DFT results

LuFe2Si2 (1 0 1) surface [#139], terminated by Lu over Fe and, on the other side, terminated by Fe over Si by r2SCAN -> mean E_surf 2.06 J m-2, half the trace of the mean surface stress tensor (tensile positive) -0.3 N/m
BiTi8O7 (0 1 0) surface [#65], terminated by BiTi2O over 2 O and, on the other side, terminated by 2 O over 2 Ti by r2SCAN -> mean E_surf 0.86 J m-2, half the trace of the mean surface stress tensor (tensile positive) 1.3 N/m
ZnGeAsP (1 1 0) surface [#9], terminated by Zn over P and, on the other side, terminated by As over Zn, As and Ge by r2SCAN -> mean E_surf 0.94 J m-2, half the trace of the mean surface stress tensor (tensile positive) 1.4 N/m
SmRh3C (1 0 0) surface [#221], terminated by SmRh over Rh2C and, on the other side, terminated by Rh2C over SmRh by r2SCAN -> mean E_surf 1.79 J m-2, half the trace of the mean surface stress tensor (tensile positive) 3.5 N/m
Nb4CoP [P4/mcc], (100) surface, ending in P over Nb and, on the other side, ending in Nb over Nb and Co by r2SCAN -> mean E_surf 2.51 J m-2, half the trace of the mean surface stress tensor (tensile positive) 2.6 N/m
LT-TiPtGe (1 1 1) surface, terminated by Ge over Pt and, on the other side, terminated by Ti over Pt by r2SCAN -> mean E_surf 1.77 J m-2, surface LUMO depth below the bulk conduction band minimum 0.40 eV, half the trace of the mean surface stress tensor (tensile positive) -0.4 N/m
brownmillerite Ca2MnAlO5 (1 0 0) surface, terminated by O over Mn and, on the other side, terminated by Ca over O by r2SCAN -> mean E_surf 1.73 J m-2, half the trace of the mean surface stress tensor (tensile positive) 1.5 N/m
Zr5Sn3P (0001) surface [#193], terminated by Zr3Sn3 over Zr2P and, on the other side, terminated by Zr2P over Zr3Sn3 by r2SCAN -> mean E_surf 1.64 J m-2, half the trace of the mean surface stress tensor (tensile positive) 1.3 N/m
Nb6MnRh [Pm-3], (100) surface, ending in half a plane of Nb over Nb2Mn and, on the other side, ending in half a plane of Nb over Nb2Rh by r2SCAN -> mean E_surf 2.56 J m-2, half the trace of the mean surface stress tensor (tensile positive) 2.3 N/m
FeSi4P4 [P1], (010) surface, ending in Si over P and, on the other side, ending in P over Si by r2SCAN -> mean E_surf 1.56 J m-2, half the trace of the mean surface stress tensor (tensile positive) 3.1 N/m
La2Mg4RhIr [Amm2], (100) surface, ending in half a plane of Mg over Mg and LaIr and, on the other side, ending in half a plane of Mg over LaRh by r2SCAN -> mean E_surf 0.97 J m-2, half the trace of the mean surface stress tensor (tensile positive) 0.9 N/m
TiAu2 [I4/mmm], (101) surface, ending in Ti over Au and, on the other side, ending in Au over Au by r2SCAN -> mean E_surf 1.83 J m-2, half the trace of the mean surface stress tensor (tensile positive) 0.9 N/m
Ta2P (1 1 0) surface [#58], terminated by Ta over Ta and, on the other side, terminated by Ta over Ta and P by r2SCAN -> mean E_surf 2.57 J m-2, half the trace of the mean surface stress tensor (tensile positive) 2.1 N/m
Sr6Mg23 (1 0 0) surface [#225], terminated by half a layer of Mg over 4 Mg and Sr and, on the other side, terminated by half a layer of Mg over Sr4Mg3 by r2SCAN -> mean E_surf 0.73 J m-2, half the trace of the mean surface stress tensor (tensile positive) 0.2 N/m
Mn4As3 [C2/m], (100) surface, ending in Mn over As by r2SCAN -> mean E_surf 1.11 J m-2, half the trace of the mean surface stress tensor (tensile positive) -0.4 N/m
AgGaTeSe (1 1 0) surface [#9], terminated by Ag over Te and, on the other side, terminated by Te over Ga by r²SCAN+rVV10 -> mean E_surf 0.44 J m-2, half the trace of the mean surface stress tensor (tensile positive) 0.4 N/m
BaScPd2Ga2 (10-11) surface [#164], terminated by Sc over Pd and, on the other side, terminated by Pd over BaGa2 by r2SCAN -> mean E_surf 1.02 J m-2, half the trace of the mean surface stress tensor (tensile positive) 0.0 N/m
NbIr [P4/mmm], (100) surface, ending in Nb over Ir and, on the other side, ending in Ir over Nb by r2SCAN -> mean E_surf 2.85 J m-2, half the trace of the mean surface stress tensor (tensile positive) 1.4 N/m
ScMn2BC [Cmcm], (001) surface, ending in ScB over Mn and, on the other side, ending in Mn over C by r2SCAN -> mean E_surf 2.80 J m-2, half the trace of the mean surface stress tensor (tensile positive) -0.2 N/m
Zr2NiPdCu2In2 (0 0 1) surface [#115], terminated by half a layer of PdCu over ZrIn by r2SCAN -> mean E_surf 1.80 J m-2, half the trace of the mean surface stress tensor (tensile positive) 2.0 N/m
CaZn3(CO3)4 (10-11) surface [#155], terminated by 2 O over Zn and, on the other side, terminated by O over O and C by r2SCAN -> mean E_surf 0.48 J m-2, occupied surface-state level above the bulk VBM 0.39 eV, half the trace of the mean surface stress tensor (tensile positive) 2.1 N/m
Eu2BiS4 (1 0 0) surface [#62], terminated by Eu over S and, on the other side, terminated by S over Eu by r2SCAN -> mean E_surf 0.77 J m-2, half the trace of the mean surface stress tensor (tensile positive) -0.5 N/m
CaCoN (1 0 0) surface [#131], terminated by Co2N over Ca2N and, on the other side, terminated by Ca2N over Co2N by r2SCAN -> mean E_surf 1.51 J m-2, half the trace of the mean surface stress tensor (tensile positive) 1.4 N/m
Sc2RuIn (0 0 1) surface [#123], terminated by In over Sc and, on the other side, terminated by Sc over Ru by r2SCAN -> mean E_surf 1.15 J m-2, half the trace of the mean surface stress tensor (tensile positive) 1.5 N/m